Calculated properties

At the G₀W₀@r2SCAN + r2SCAN relaxation energies level, the point defect B_O in rhombohedral BaTiO₃ (R3m) (remark: not converged with the cell's size; a charge may not be stable; the carriers may be the host's own; the host's gap is unsure; not checked against measurements) shows a (2-/3-) charge transition level above the VBM of 3.73 eV.
According to r2SCAN meta-GGA, oxygen interstitial (O_i) in amorphous In-Zn oxide with In:Zn = 2:1 (peroxide configuration when the defect charge is 0, one O coordinated to In at 2.20 and 2.26 Å, the other to In at 2.18, 2.26 and 2.31 Å) (remark: a learned potential made the glass; not checked against measurements, and a related check on crystals missed; one site in one model) has a (0/2-) charge transition level above the VBM of 0.43 eV.
At the r2SCAN with HSE06 band edges level, the point defect B_O in hafnium oxide (HfO₂) (Pca2₁) (lattice site of multiplicity 4 and Wyckoff letter a, bonded to 3 Hf and 1 O, bond lengths averaging 2.21 Å) (remark: an unsure finite-size correction; the host's gap may be too narrow) shows a (5+/3+) charge transition level above the VBM of 3.39 eV and a (5+/3+) charge transition level below the CBM of 2.69 eV.
At the r2SCAN with HSE06 band edges level, P on Al's site in ScAl7N8 (Cm) (an ordered alloy, on the 2a site with 4 N neighbours at a mean 1.91 Å) (remark: the host's gap may be too narrow) shows a (2+/0) charge transition level above the VBM of 3.76 eV and a (2+/0) charge transition level below the CBM of 1.58 eV.